DFT results

Crystal & Space group & Case & Method & Remark & Result \\
\hline
wurtzite gallium mononitride & - & Cr$_{\mathrm{Ga}}$, M$_{tot}$ = 3 μ_B at q = 0, M$_{tot}$ = 4 μ_B at q = -1 & HSE06 & such values missed their lab check & PL FWHM (0 K, hole capture, initial charge -1) 0.49 eV \\
gaseous Rh(CO)(PMe3) & - & name: carbonyl(trimethylphosphine)rhodium & binary-encounter-Bethe (BEB) theory on Hartree-Fock orbitals with an ωB97M-V threshold & not checked against measurements; Hartree-Fock's electronic state may differ from DFT's & peak electron-impact TICS 20.7 Å²; electron energy at the peak of the ionisation cross section 76 eV \\
ZrO$_2$:Co (3.12 cat%) in the monoclinic P21/c phase with compensating V_O on 1.56% of sites & - & relaxed lattice parameters and positions (zero stress), one Zr$_{31}$CoO$_{63}$ SQS, no configurational averaging & HSE06 on r2SCAN+rVV10 geometries & not checked against measurements & computed E$_{gap}$ (counting any defect levels) 4.4 eV \\
clean (111) surface of iridium & - & N atom (bonded to H and 2 C, and to Ir of the surface) of intact adsorbed pyrrole, adsorption density 0.98 nm⁻² & r2SCAN ΔSCF on r2SCAN+rVV10 geometries & its lab check passed, but had no case like this & N 1s binding energy (referenced to the Fermi level, calibrated to one measured line) 400.26 eV \\
orthorhombic titanium disilicide & #70 & Mn$_{\mathrm{i}}$ migration, lattice constants ordered as a < b < c & RPBE on r2SCAN geometries & - & local magnetic moment on Mn in the transition state 1.07 μ_B \\
cubic zinc monosulfide & #216 & glide on (110) with slip vector 1/2[1$\bar{1}$0] & r2SCAN & not checked against measurements & unstable stacking energy, atoms relaxed laterally as well as along the fault normal 1000 mJ/m²; fraction of the full slip at which the generalized stacking fault energy peaks, also relaxed laterally 0.5 \\
a-C:H with a hydrogen content of 36 at.% (simulation cell C$_{96}$H$_{54}$) & - & one HCl molecule, at one cell's bottleneck, in a ring of 25 C atoms, centred 1.47 Å from the nearest atom of the undisturbed glass, closest contact H to H 1.94 Å, at the transition state & r2SCAN+rVV10 & the glass is a bond-switching model; for the intact gas, which may also react with the glass & harmonic vibrational frequency of the guest's highest mode with the glass atoms frozen 2810 cm⁻¹; 2nd highest harmonic frequency from the guest-only partial Hessian 510 cm⁻¹; 3rd largest harmonic wavenumber of the guest species with the host immobilized 400 cm⁻¹; 4th highest harmonic frequency from the guest-only partial Hessian 270 cm⁻¹; 5th highest harmonic frequency from the guest-only partial Hessian 190 cm⁻¹ \\
gas-phase reaction Al(C2H5)2I → Al(C2H5)(CH2)I + CH3 & - & - & a collision-limit estimate on ωB97M(2)//PBE0-D3(BJ) with Lindemann falloff & not checked against measurements & common logarithm of an upper bound to k in s⁻¹ at 300 °C, N$_2$ bath gas at 100 Pa -12.8 \\
interstitial O in amorphous In-Ga-Zn oxide (In:Ga:Zn = 1:3:2) & - & at a site where it rests at charge 0 as a peroxide ion, with O bonded to Ga at 1.87 Å, Zn at 2.05 Å, and O bonded to Zn at 2.07 Å, In at 2.14 Å, Fermi level at the conduction band minimum, against ½O2 & HSE06 (relaxed in HSE06) & a learned potential made the glass; not checked against measurements, and a related check on crystals missed; one site in one model & E$_{form}$, charge state 0 1.05 eV; E$_{form}$, charge state -2 -1.38 eV \\
single gas-phase pair of neutral Ge and Os atoms & - & energies in the center-of-mass system, collision at zero impact parameter, lowest state found & scalar-relativistic PBE0 & not checked against measurements & closest-approach distance at 300 eV 0.895 angstrom; closest-approach distance at 1000 eV 0.667 angstrom; closest-approach distance at 3000 eV 0.494 angstrom \\
Au adatom on Mo(110) & - & before reaction with the surface & PBEsol & the same calculation in r2SCAN+rVV10 missed its lab check & energy gain on adsorption of an isolated atom, E(slab) + E(free atom) − E(adatom/slab) 4.07 eV \\
one Ir atom on free-standing monolayer 1H-WSe2 with a vacancy of one W and three of its Se neighbours (cut from the upper face) & - & where it lands from below & r2SCAN+rVV10 & - & Bader partial charge of iridium -0.37 e; Hirshfeld moment on Ir 0.04 μ_B; total magnetization 1 μ_B; minimum Ir–Se separation 2.41 angstrom; minimum Ir–W separation 2.82 angstrom \\